r2SCAN+rVV10 gives the reaction Si-Si + HF → Si-F + H-Si of one molecule with one Si-Si bond in hydrogenated amorphous silicon carbide (SiC:H) with 42% H (modelled as Si40C44H60) (at one 2.47 Å bond picked for a low transition state, with the attacked Si bonded to 3 C and 1 Si, and the leaving Si to 3 C and 1 Si at angles of 101°, 110° and 119° to the bond, at the transition state) (remark: the glass is a bond-switching model; other bonds change too) a Bader charge of the attacked Si of 2.56 e, a Bader charge of the leaving Si of 2.39 e, a Bader charge of the molecule's F of -0.74 e and a Bader charge of the transferred H of -0.35 e.
rev-vdW-DF2 predicts that HMe-amd adsorbed on Al/Sc-terminated Al3Sc(111) (HMe-amd: N,N'-dimethylacetamidine) (remark: this method missed its lab check on binding energies) has a harmonic free energy of adsorption at 10 Pa (200 °C) of -0.21 eV, a harmonic free energy of adsorption at 10 Pa (300 °C) of 0.10 eV and a harmonic free energy of adsorption at 10 Pa (400 °C) of 0.41 eV.
rev-vdW-DF2 predicts that CH$_{2}$CHCCH/Ru(10-15) has a zero-point energy change on adsorption of 0 eV, a net Bader charge on the adsorbate of -0.76 e, a work function change on adsorption (one adsorbate per 1.35 nm²) of -0.30 eV and a highest harmonic wavenumber of the adsorbate of 3011 cm-1.
r2SCAN meta-GGA gives the 96 O atoms in amorphous InGaZnO$_{4}$ with a low mass density of 5.24 g cm⁻³ (defect-free, quenched sample 1) (remark: not checked against measurements; a learned potential made the glass) a mean initial-state O 1s binding-energy shift (of the 3 bonded to 3 In and 1 Zn, relative to the mean of all) of 0.10 eV, a mean initial-state O 1s binding-energy shift (of the 8 bonded to 1 In and 2 Ga, relative to the mean of all) of 0.05 eV, a mean initial-state O 1s binding-energy shift (of the 4 bonded to 1 In, 2 Ga and 1 Zn, relative to the mean of all) of 0.02 eV, a mean initial-state O 1s binding-energy shift (of the 22 bonded to 1 In, 1 Ga and 1 Zn, relative to the mean of all) of -0.01 eV, a mean initial-state O 1s binding-energy shift (of the 8 bonded to 1 In, 1 Ga and 2 Zn, relative to the mean of all) of 0.28 eV and a mean initial-state O 1s binding-energy shift (of the 3 bonded to 1 In and 2 Zn, relative to the mean of all) of -0.47 eV.
B2GP-PLYP-D3(BJ)//ωB97X-D3(BJ) predicts that the gas-phase dissociative electron attachment e⁻ + SiH(OH)2 → SiH(OH) + OH⁻ (remark: not checked against measurements) has a thermochemical threshold energy at 0 K of 2.25 eV.
r2SCAN ΔSCF on r2SCAN+rVV10 geometries gives an N atom (in C4H12N2Si; bonded to 2 C and Si; N-C 1.45 Å, N-Si 1.69 Å) of the adsorbed product of the step O-SiH(NMe2)2* + H → O-SiH(NMe2)(NMeCH2)* + H2 (earlier: SiH(NMe2)3 binds at O-H and loses NMe2 as HNMe2) on SiO$_{2}$(101) (α-cristobalite, single SiOH: 4.9 nm⁻²) (coverage 0.61 per nm²) (remark: not checked against measurements; the product may have lower forms) a core-level N 1s binding-energy shift (relative to N bonded to 2 C and Si in gaseous SiH(NMe2)3) of 0.37 eV, an initial-state part of the N 1s shift (relative to N bonded to 2 C and Si in gaseous SiH(NMe2)3) of 0.92 eV and a final-state (screening) part of the N 1s shift (relative to N bonded to 2 C and Si in gaseous SiH(NMe2)3) of -0.55 eV.
r2SCAN + Boltzmann transport with electron-phonon scattering predicts that tetragonal YC2 (I4/mmm) (remark: this method missed its lab check on Hall coefficients for a constant mean free path) has an ordinary weak-field Hall coefficient at 295 K (negative if electron-like) (field along a) of -2.40 ×10⁻¹⁰ m³/C, an ordinary weak-field Hall coefficient at 295 K (negative if electron-like) (field along c) of -2.20 ×10⁻¹⁰ m³/C, an ordinary weak-field Hall coefficient at 295 K (negative if electron-like) (averaged over directions) of -2.34 ×10⁻¹⁰ m³/C and a phonon-limited Hall mobility at 295 K (from the means over directions) of 17 cm²/(V s).
B3LYP-D4/C-PCM predicts that the second transition state in the aqueous cleavage of the B-O bond of B(OH)2-OSi(OH)3 (a cluster model of borosilicate glass) by H2O2 (keeping its O-O bond) (3 further explicit waters, etchant at 1 mol/L, associative path; at this point: H transfer) has a B-O distance (bond to the leaving group) of 1.552 Å and a magnitude of the imaginary frequency of 594 cm-1.